Computed values

r²SCAN+rVV10 predicts that the reaction Hf(NMe2)4 → HfC8H24N4(H)* (in which the surface's O-H bond parts, with what it took from the surface in brackets; Hf(NMe2)4 = tetrakis(dimethylamido)hafnium) at a full inhibitor layer of 1-octanethiol (bound by OctSH + OH* → C8H17S* + H2O; 4.2 per nm²) on amorphous HfO₂ surface with an OH density of 6.7 nm⁻² (1.19 nm² supercell) (remark: not checked against measurements; from a constrained structure, not a true saddle; one patch of a glass that a learned potential made) has a ΔETS (vs. separated reactants) of 3.09 eV and an activation barrier from the adsorbed state of 3.76 eV.